Calculated properties

Within LDA, a (110)-oriented orthorhombic AlRhCo2 surface (Pmmm) (8.4 Å film) is found to have an E_vac − EF of 4.96 eV.
Within PBE, WMoGe2Si2 (P1) is found to have an a of 3.283 Å, a b-axis lattice constant of 4.660 Å, a cell parameter along the c axis of 6.564 Å, a mass density of 9.176 g/cm3, a nearest-neighbor distance averaged over all atoms of 2.643 Å and an average nearest-neighbor distance around W (CN = 10) of 2.682 Å.
As measured, BaTiSi3O9 (P-6c2) has a = 6.641, c = 9.758 Å (benitoite). benitoite (BaTiSi3O9) was studied in r²SCAN, where its a equals 6.654 Å and its cell parameter along the c axis equals 9.808 Å.
The V_N[0] defect in antiperovskite La3InN (Pm-3m) (40-atom cell, from the pure elements) was studied in PBEsol, where its formation enthalpy equals 3.72 eV.
Within PBE, the C_N defect (site 3 of 3) in rhombohedral Hf4TiN5 (R-3m) (6.67% C) is found to have an a of 3.181 Å, a cell parameter along the c axis of 38.82 Å, an average of the 6 shortest interatomic distances from the doping site of 2.188 Å and a relative change in mean atomic volume of 0.480 %.
a (100)-oriented orthorhombic Li2AgSb surface (Cmcm) (4.0 Å film) was studied in PBE+D3(BJ), where its EA equals 2.63 eV.
Within rSCAN, a slab cut parallel to the (11-20) plane of InGaN2 (about 8 Å thick (on the ordered crystal's own axes), with Al for the outermost In) is found to have a VBM depth below vacuum of 5.80 eV.
Within r2SCAN+rVV10, a (001)-oriented NaCl-type yttrium monosulfide surface (13.8 Å film) is found to have an electronic DOS in a window of about ±0.2 eV centered on the Fermi energy of 0.388 states/eV per atom.
Within PBE, a (010)-oriented orthorhombic MgZn2O3 surface (Imm2) (14.5 Å film) (remark: doubtful: it includes the strain energy of another functional's geometry) is found to have a surface energy of 0.98 J/m2.
Within PBEsol, a (010)-oriented monoclinic GeSi2N4 surface (P21/m) (5.9 Å film) is found to have an EA of 4.55 eV.
Within r2SCAN+rVV10, triclinic La2B4O8BrCl (P1) (remark: doubtful: it includes the strain energy of another functional's geometry) is found to have an E_mix (ref. LaB2O4Cl and LaB2O4Br, both P-1) of 1.214 meV atom⁻¹.
MoSeTe (P63mc) was studied in GLLB-SC, where its electron effective mass equals 0.54 m₀.